DFT results

a-SiO₂ with an OH site density of 4.1 sites/nm², reaction WF6 → WF5* + F* at a full inhibitor layer of acetic acid (bound by AcOH + OH* → C2H3O2* + H2O; 3.4 per nm²), less one molecule per cell,, 1.45 nm² cell | r2SCAN+rVV10 (remark: one patch of a glass that a learned potential made; the slab has a lower form) | qB(reacting Si, TS) from Bader charge analysis 3.33 e | qB(reacting O, TS) from Bader charge analysis -1.41 e | qB(reacting W, TS) from Bader charge analysis 3.46 e | qB(reacting F, TS) from Bader charge analysis -0.84 e